## bare Mo(110), reaction [C4H9S]* + TaCl5 → Cl* + [C4H9S]TaCl4 at a full inhibitor layer of butanethiol (bound by BuSH → C4H9S* + ½ H2; 5.9 per nm²), 1.54 nm² cell
r2SCAN+rVV10 results
remark: an inhibitor lifts off the surface, over an unknown barrier; includes a rearrangement of the surface
reacting Ta-S distance at the transition state: 2.46 Å
reacting Ta-Cl distance at the transition state: 3.14 Å
reacting Cl-Mo distance at the transition state: 3.78 Å